Calculated properties

r²SCAN predicts that Mg$_{2}$MnN$_{2}$ (C2/m) (remark: without LO-TO splitting) has a highest optical phonon frequency at Γ of 668 cm-1.
r²SCAN predicts that Y$_{6}$NiSi$_{2}$S$_{14}$ (P3) has an Y RMS displacement per axis at 0 K of 0.041 Å, a Ni RMS displacement per axis at 0 K of 0.047 Å, a Si RMS displacement per axis at 0 K of 0.047 Å and a S RMS displacement per axis at 0 K of 0.051 Å.
r²SCAN+U predicts that Cu$_{3}$CrF$_{8}$ (C2) (remark: has imaginary modes) has a wavenumber of the most imaginary phonon mode of -65 cm-1.
r²SCAN gives chalcopyrite CuBSe$_{2}$ an average static dielectric constant of 9.9, an average polar optical phonon energy ħω_po of 49 meV and a mean phonon energy of 32 meV.
r²SCAN gives Sr$_{2}$SnS$_{3}$F$_{2}$ (Pnma) (600 K) a phonon frequency below which 50% of the heat is carried for a grain size of 100 nm of 47 cm-1 and a phonon frequency below which 90% of the heat is carried for a grain size of 100 nm of 172 cm-1.
HSE06+SOC gives holes in AuInS2 (P63/mmc) a maximum power factor divided by relaxation time at room temperature of 40 ×10¹⁰ W/(m K² s), a maximum power factor divided by relaxation time at 600 K of 79 ×10¹⁰ W/(m K² s) and a maximum power factor divided by relaxation time at 900 K of 110 ×10¹⁰ W/(m K² s).
r²SCAN gives Sr$_{3}$Al$_{2}$As$_{4}$ (C2/c) an average static dielectric constant of 15.1, an average polar optical phonon energy ħω_po of 24 meV and a mean phonon energy of 21 meV.
r²SCAN predicts that Mo2C (Pbcn) (at 600 K) has a cutoff frequency for 50% of the phonon heat transport of 110 cm-1 and a cutoff frequency for 90% of the phonon heat transport of 222 cm-1.
r²SCAN+rVV10 gives MnPS$_{4}$ (C2/m) (600 K) a median v$_{g}$ of heat-carrying phonons along the κ$_{max}$ direction of 3.7 km/s and a median lifetime of the phonons responsible for heat conduction along the easiest heat-flow direction of 5.3 ps.
r²SCAN gives Rb$_{2}$Au$_{3}$ (Immm) an electron-phonon interaction constant λ$_{el}$-ph of 0.27, a partial λ of the lowest three phonon branches relative to λ$_{tot}$ of 45 %, a T$_{c}$ of 0.00 K, an anisotropic superconducting transition temperature of 0.00 K, a phonon-enhanced Sommerfeld coefficient of 2.9 mJ/(K² mol of formula units) and a Fermi-level density of states g(E$_{F}$) summed over spin of 0.19 per eV per atom.
r²SCAN gives NiAs-type NiSe (600 K) a cutoff frequency for 50% of the phonon heat transport of 95 cm-1 and a cutoff frequency for 90% of the phonon heat transport of 160 cm-1.
r²SCAN predicts that Sn$_{2}$(SO$_{4}$)$_{3}$ (P$\bar{1}$) (remark: without LO-TO splitting) has a highest optical phonon frequency at Γ of 1342 cm-1.
r²SCAN+rVV10 predicts that CrPSe$_{3}$S (C2/m) has a Cr RMS displacement per axis at 0 K of 0.044 Å, a P RMS displacement per axis at 0 K of 0.047 Å, a Se RMS displacement per axis at 0 K of 0.045 Å and a S RMS displacement per axis at 0 K of 0.051 Å.
r²SCAN+U gives Y$_{2}$MnPdO$_{6}$ (P2$_{1}$/c) (600 K) a cubic-to-harmonic force ratio in percent at classical thermal displacements of 23, a four-phonon scattering as a percentage of all scattering of heat-carrying phonons of 13 and a wave-like tunneling share of κ$_{L}$ in percent of 25.
r²SCAN+SOC predicts that mobile holes (h⁺) in BaCaSiS$_{4}$ (P2$_{1}$/m) has a thermopower at 900 K for a doping level of 1e+18 cm⁻³ of 730 μV/K, a thermopower at 900 K for a doping level of 1e+19 cm⁻³ of 532 μV/K, a thermopower at 900 K for a doping level of 1e+20 cm⁻³ of 335 μV/K and a thermopower at 900 K for a doping level of 1e+21 cm⁻³ of 150 μV/K.
r²SCAN gives Ba$_{3}$ZrF$_{10}$ (Cmcm) (300 K) a phonon thermal conductivity of 0.95 W m⁻¹ K⁻¹, an isotopically pure lattice thermal conductivity of 0.95 W m⁻¹ K⁻¹, a lattice thermal conductivity κ$_{L}$ for 100 nm grains of 0.89 W m⁻¹ K⁻¹, a phononic thermal diffusivity of 0.41 mm²/s, a volumetric heat capacity at constant volume of 2.31 MJ/(m³ K) and a heat-capacity-weighted relative anharmonic linewidth (% of phonon frequency) of 7.0.